{"formula": "Mn2Ni4PtPd", "sg": "Pmmm, no. 47", "case": "+1.5% biaxial strain in the (001) plane", "xc": "MACE-MPA-0 (machine-learned potential)", "strain energy per atom [meV per atom]": 4.147, "mean biaxial stress (tension positive) [GPa]": 3.357}
{"formula": "Fe3Pd2Ni", "sg": "C2/m, no. 12", "case": "at 9 GPa", "xc": "r2SCAN", "magnetic moment per atom [μB per atom]": 1.7}
{"formula": "In4SbAs3Sn4S4", "sg": "R3m", "xc": "r2SCAN", "mean atomic volume [Å^3/atom]": 28}
{"formula": "monoclinic benzene (C6H6)", "sg": "P21/c, no. 14", "case": "at 1.5 GPa", "xc": "PET-OMAD-S+D3(BJ) (machine-learned potential)", "wavenumber of the lowest-lying optical phonon at the Brillouin zone centre (negative if imaginary) [cm⁻¹]": 60.56}